DFT results

formula	case	method	remark	Arrhenius activation energy of desorption of the gaseous product (250 °C) [eV]	log10 of the rate constant of desorption of the gaseous product in s⁻¹ (250 °C)
Cl-terminated monoclinic HfO2(-111) (2.3 terminal and 6.9 bridging Cl nm⁻²)	reaction Mo(CO)6 → Mo(CO)5* + CO, 10 Pa gas pressure, 1.31 nm² cell	transition-state theory on HSE06-D3(BJ)//r2SCAN+rVV10	not checked against measurements; includes the strain of a crowded layer	0.11	12.5
amorphous SiO2 with 4.1 OH per 100 Å² of surface	reaction O-H* + Ru(acac)2(CO)2 → O-Ru(acac)(CO)2* + Hacac (Ru(acac)2(CO)2 = bis(acetylacetonato)dicarbonylruthenium) at a full inhibitor layer of bis(dimethylamino)dimethylsilane (bound by SiMe2(NMe2)2 + H* → SiC4H12N* + C2H7N; 2.1 per nm²), 10 Pa gas pressure, 1.45 nm² cell	transition-state theory on HSE06-D3(BJ)//r2SCAN+rVV10	not checked against measurements; one patch of a glass that a learned potential made; the slab has a lower form; with estimated vibrations	0.81	11.1